compound, space group, case, method, remark, result
wurtzite aluminium nitride, -, "magnesium-for-aluminum substitution (Mg_Al), charge 0, spin 1/2, about C3v symmetry, nucleus: N with 4 Al at 1.89 to 1.90 Å, 2.9 Å from the atom with the most spin, mean of 3 alike", hybrid DFT (HSE06), -, ¹⁴N principal hyperfine coupling constant (smallest in magnitude) -0.43 MHz; principal component of A(¹⁴N) with the second-largest magnitude -0.47 MHz; A(¹⁴N) principal value (largest in magnitude) 8.79 MHz; core-polarization correction to the ¹⁴N Fermi-contact hyperfine coupling -2.96 MHz
Si (elemental silicon), Fd-3m, "ordered C-for-Si substitution (1 per 8 Si sites), cell formula Si7C, SG P-43m, charge 0, shear plane (111), shear direction [11-2], other σij = 0", RPBE, not checked against measurements; earlier instabilities weren't tested, ideal shear strength (first maximum of the true stress) 7.08 GPa; engineering shear strain γ at the ideal shear strength 24.5 %; relative change in ideal shear strength τ_max vs. the pure host -9.2 %
oxygen vacancy (V_O) in amorphous indium gallium zinc oxide with In:Ga:Zn = 1:3:6, -, "sample #8 (154 atoms), Fermi level at the CBM, relative to ½O2", DD-PBE0, a learned potential made the glass; not checked against measurements, "E_f + Em (lowest formation energy, long-range migration barrier), q = +2 4.65 eV"
gas-phase reaction HfCpCl3 + SiH(OSiH3)3 → Hf(Si(OSiH3)3)Cl3 + CpH, -, second reactant: a molecular model of a hydride; surface modeled: silica, ωB97X-D3(BJ), -, H–C internuclear separation for the new bond in the second-listed product 1.11 angstrom; Mayer bond order (MBO) of the newly formed H–C bond in the second product 0.92
gas-phase reaction In(acac)3 + HF → InF(acac)2 + Hacac, -, acac: acetylacetonato, ωB97M-V//PBE0-D3(BJ), not checked against measurements, reaction enthalpy at 298 K 39.5 kJ/mol; Gibbs free energy of reaction at 298 K and 1 bar 19 kJ/mol; Gibbs free energy of reaction at 500 K and 1 bar 5 kJ/mol; Gibbs free energy of reaction at 700 K and 1 bar -9 kJ/mol
LuNi2Al3, P6/mmm, at the r2SCAN equilibrium geometry, hybrid DFT (HSE06), -, average Fermi velocity 7.17 ×10⁵ m/s
"Ge(111), with one H on each top Ge atom", -, "etch step (*Ge)3GeF + H2O(g) → (*Ge)2GeF(OH) + *GeH (H2O breaking the Ge-Ge back bond), 1.25 nm² cell", HSE06-D3(BJ)//r2SCAN+rVV10 with a ωB97M-V cluster correction, r2SCAN+rVV10 missed its lab check on barriers, ΔE‡ relative to the adsorbed reactants 2.16 eV; ETS (relative to separated reactants) 1.85 eV; activation energy of the reverse reaction 1.26 eV
amorphous In-Ga-Zn oxide (In:Ga:Zn = 2:1:1), -, "In atom (neighbours O at 2.06, 2.16, 2.17 and 2.21 Å; H at 1.78 Å; nearest metal Zn at 3.09 Å; 1.78 Å from the defect) at interstitial H (charge -1; as H on metal; nearest metals In at 1.8 Å, In at 2.3 Å, Zn at 2.4 Å, Zn at 3.0 Å and Zn at 3.1 Å)", LAK ΔSCF on r2SCAN geometries, "not checked against measurements; a learned potential made the glass; usually not the lowest form at this charge; without the cell's charged background, about 0.2 eV higher per unit of positive charge", ΔEB(In 3d) with respect to the pristine-film In average -0.09 eV
Ru(s) formation from RuO4(g) and 4 CH3OH(g) with 4 HCHO(g) and 4 H2O(g) as by-products, -, -, rev-vdW-DF2, "this method missed its lab check, putting depositions too far uphill", "ΔE_rxn (electronic) -1.75 eV; free energy change of the reaction at 200 °C, 1 bar of each gas -4.22 eV; free energy change of the reaction at 300 °C, 1 bar of each gas -4.66 eV; free energy change of the reaction at 400 °C, 1 bar of each gas -5.10 eV"
"vacancy-compensated Lu-doped Hf0.5Zr0.5O2 (monoclinic, P21/c) with 12.5% Lu on cation sites and 3.12% vacancies on O sites", -, "0 GPa, Hf14Zr14Lu4O62 quasirandom supercell, single configuration", DFT (LDA), not checked against measurements, shortest axis of the pseudocubic unit cell 5.117 angstrom; bpc (apc ≤ bpc ≤ cpc) 5.156 angstrom; longest edge of the pseudocubic cell 5.265 angstrom
bare monoclinic HfO2(001), -, "etch step CHF3(g) → CHF2 (on 1 Hf and 1 O) + F (on 2 Hf) (CHF3 breaking its C-F bond), 1.06 nm² cell", HSE06-D3(BJ)//r2SCAN+rVV10, "not checked against measurements; the surface is metastable, as it has a lower form", "intrinsic barrier from the adsorbed state 0.81 eV; ETS relative to the separated reactants 0.30 eV; Ea,rev 3.36 eV; overall activation energy, taken as the largest climb from any state to a later one 0.81 eV"
untwisted double-layer MoSe2 with staggered AbA BcB stacking order, -, "anion sites in capitals, lowest plane first, at a biaxial strain of -2%", rev-vdW-DF2 with spin-orbit coupling, not checked against measurements, valence band splitting at the K point (top two bands) 52 meV; change in average atomic-site electrostatic potential from the bottom layer to the top layer -43.6 mV
pseudomorphic Os on Nb(100), -, 1 monolayer, r2SCAN+rVV10, -, "work function, φ 4.28 eV; closest film–substrate contact to Nb, first film layer 2.62 angstrom; Bader charge per atom in the first layer -1.05 e; magnitude of the Hirshfeld spin moment per top-layer atom 0.00 Bohr magnetons; top-layer d-band center, εd − EF -1.13 eV"
intermediate in the gas-phase exchange of ligands between Co(CH2CHCH2)(CO)3 and Al(CH3)2Cl to give CoCl(CO)3 and Al(CH2CHCH2)(CH3)2, -, "singlet, with both the reactant and the product bonds", ωB97X-D3(BJ), -, "ΔS(298 K, 1 bar) relative to separated reactants -184.9 J/(mol K); sum of Hirshfeld atomic charges Σq over the fragment from reactant 1 0.12 e"
gaseous GaH(OH), -, name: hydrido(hydroxo)gallium, ωB97M-V without VV10//ωB97X-D3(BJ), not checked against measurements, static electronic polarizability (αxx + αyy + αzz)/3 6.07 Å3
gas-phase dissociation tBuCHO → (CH3)2CCHO + CH3, -, "parent molecule: 2,2-dimethylpropanal", CCSD(T)//ωB97X-D3(BJ), not checked against measurements, bond dissociation energy (BDE) at 0 K 3.25 eV
Nb atom inserted into amorphous Ru50Ta50, -, "relaxation started from the biggest holes in the network, averaged over sites", PBEsol on r2SCAN geometries, the same calculation in r2SCAN missed its lab check; a learned potential made the glass; other atoms move most in some hops; single hops understate the barrier to diffusion, Em of the easiest single hop 1.45 eV
hexagonal lanthanum sesquioxide, P-3m1, "manganese-for-lanthanum substitution (Mn_La), spin magnetic moments of 3 and 4 μB in charge states +1 and 0, respectively, metastable in charge state 0", HSE06 + one-dimensional multiphonon theory, "one charge is never the lowest (negative U); the host also self-traps holes; from an extrapolated curve; such values missed their lab check badly, and real capture can be far faster", "hole-capture cross section of the 0 charge state at room temperature, direct multiphonon process 1.4e-15 cm²; hole-capture cross section of the 0 charge state at 150 K, direct multiphonon process 2e-15 cm²; hole-capture cross section of the 0 charge state at 450 K, direct multiphonon process 1.1e-15 cm²; direct multiphonon hole capture coefficient at room temperature for the defect in charge state 0 1.1e-08 cm³/s; Ea of the hole-capture cross-section σp(T) around 300 K (initial charge state q = 0) -0.01 eV"
Ir(CH2CCH2)(CO)3* fragmentation step giving Ir(CO)3* + CH2CCH2* on an Ir(211) slab, -, -, r2SCAN+rVV10//rev-vdW-DF2, this method puts whole depositions too far uphill, reaction energy for separately adsorbed reactants and products -1.25 eV
reaction MoH(EtCp)2* → Mo(EtCp)2* + H* on Mo(110), -, -, optB88-vdW//rev-vdW-DF2, this method puts whole depositions too far uphill, reaction energy for separately adsorbed reactants and products -0.21 eV
Ga2O3 with an amorphous structure, -, "Ga atom (neighbours O at 1.80, 1.82, 1.83 and 1.85 Å; nearest metal Ga at 3.01 Å; 4.52 Å from the defect) at interstitial H (charge 0; as unbonded H; nearest metals Ga at 2.4 Å, Ga at 2.7 Å, Ga at 2.8 Å, Ga at 2.9 Å and Ga at 3.0 Å)", LAK on r2SCAN geometries, a learned potential made the glass; this form is never the stable one in HSE06, s-like net spin within the atom's PAW radius 0.001 electrons; p-orbital spin population in the atom's PAW sphere 0.002 electrons; d contribution to the atomic spin moment inside the PAW sphere 0.000 electrons
gas-phase reaction InEt2(hmds) → InHEt(hmds) + C2H4, -, hmds: bis(trimethylsilyl)amido, transition-state theory on ωB97M-V//PBE0-D3(BJ), not checked against measurements, lg(k∞/s⁻¹) at T = 200 °C -7.2; lg(k∞/s⁻¹) at T = 300 °C -3.7; lg(k∞/s⁻¹) at T = 400 °C -1.2
"OH/NH-terminated β-Si3N4(0001) (6.0 OH/nm², 6.0 NH/nm²)", -, "etch step (*N)2(*NH)SiF + HF(g) + H2O(g) → (*N)2SiF2···*NH2 + H2O(g) (HF adding across the Si-N back bond (to *NH), with H2O as the proton's relay), simulation box with 1.50 nm² in-plane area", r2SCAN+rVV10, "the surface is metastable, as it has a lower form; charges from the smooth valence density", partial charge (Bader) on the reacting silicon at the transition state 3.18 e; partial charge (Bader) on the reacting nitrogen at the transition state -1.92 e; partial charge (Bader) on the reacting fluorine at the transition state -0.85 e; partial charge (Bader) on the reacting oxygen at the transition state -1.28 e
the gas-phase dissociative electron attachment e⁻ + ZnH(OEt) → ZnH + OEt⁻, -, -, B2GP-PLYP-D3(BJ)//ωB97X-D3(BJ), not checked against measurements, thermodynamic energy threshold E_thr at 0 K 2.14 eV
(110) surface of tungsten carrying 0.9 Cl per nm² on the terrace, -, "etch step *WO2Cl + *Cl → WO2Cl2(g) (the W is an adatom, and takes Cl from the terrace), periodic surface cell, 1.13 nm² in area", transition-state theory on rev-vdW-DF2//r2SCAN+rVV10, not checked against measurements; a higher saddle may lie on the way; the products lie above the transition state, "log10 kf (s⁻¹) at 25 °C, from an intermediate over the barrier -0.7; log10 kf (s⁻¹) at 250 °C, from an intermediate over the barrier 5.1; log10 kf (s⁻¹) at 600 °C, from an intermediate over the barrier 8.1"
reaction Rh(acac)(CO)2* → Rh(CO)2* + acac* on Rh(111) precovered with 10.2 H per nm², -, "1.57 nm² cell, acac: acetylacetonate", optB88-vdW//rev-vdW-DF2, "the same calculation in rev-vdW-DF2 missed its lab check on clean surfaces' barriers; the barrier may be too high, as the path starts above the reactants' lowest state", activation energy from the adsorbed reactant 1.44 eV; ETS relative to the gas-phase reactant -1.52 eV; ΔETS relative to the clean surface (gas-phase reference for both) 0.77 eV
gas-phase dissociative electron attachment e⁻ + SiMe2(OEt) → SiMe2 + OEt⁻, -, -, CCSD(T)//ωB97X-D3(BJ), not checked against measurements, thermodynamic energy threshold E_thr at 0 K 2.12 eV
w-ZnS with a 180° domain wall on (21-30), -, "stepped IDB* (a kink each 2½ cells), propagating through movement of those kinks, under -2% c-plane biaxial strain", DFT (r2SCAN), not checked against measurements, "σDW 208 mJ/m²; ΔE‡ for a one-step displacement of the whole domain wall, per wall area 100.1 mJ/m²; change in polarization across the domain wall 134.4 μC/cm2"
"hydroxylated anatase TiO2(001), with 4.7 terminal OH per nm²", -, "N atom (in C8H25HfN4; bonded to 2 C and Hf; one of 2 alike) of reacted Hf(NMe2)4 (turned into C8H25HfN4 (with H from the slab, on O and Ti)), coverage 0.78 per nm²", r2SCAN ΔSCF on r2SCAN+rVV10 geometries, "its lab check passed, but had no case like this; the real surface's full reconstruction is left out; other products may be lower", N 1s core-electron binding energy (CEBE) from the adsorbate-free substrate's vacuum level on a scale anchored to one measured line 402.97 eV
w-indium mononitride, -, "antimony-for-indium substitution (Sb_In), defects of charge +2, no scattering by free electrons or holes, mean over crystal directions", HSE06 (partly with r2SCAN force constants) + T-matrix and Boltzmann transport, the same calculation in r2SCAN missed its lab check on dopants that give free carriers; the defect's scattering is probably a little low, "phonon thermal conductivity at room temperature and a defect density of 1 × 10¹⁷ cm⁻³ 132 W/(m·K); κph (T = 300 K, n_def = 1 × 10¹⁸ cm⁻³) 131 W/(m·K); κph (T = 300 K, n_def = 1 × 10¹⁹ cm⁻³) 122 W/(m·K); 300 K lattice thermal conductivity at a defect density of 1E20 cm-3 86.2 W/(m·K); kL (300 K, defect conc. 1e21 cm⁻³) 40.3 W/(m·K)"
lanthanum-doped wurtzite Al0.83Sc0.17N (16.7% of cation sites), -, "0 GPa, one Al32Sc8La8N48 quasirandom supercell, lowest of the unconstrained ferroelectric switching paths found, 48 formula units", HSE06 on r2SCAN+rVV10 geometries, not checked against measurements; the path passes a structure below both polar states, polarization switching barrier 14.2 meV per formula unit
V_O near the GeO2/Ge(001) interface, -, "z = 0.1 Å into a-GeO2 (z = 0 at interface 2), bonding neighbors: 2 Ge", DFT (r2SCAN), one site in one model; one charge is only metastable; the same calculation in HSE06 missed its lab check, energy of the 0/-1 charge transition level above the valence-band maximum of germanium 1.53 eV; energy of the 0/-2 charge transition level above the valence-band maximum of germanium 0.96 eV; energy of the -1/-2 charge transition level above the valence-band maximum of germanium 0.39 eV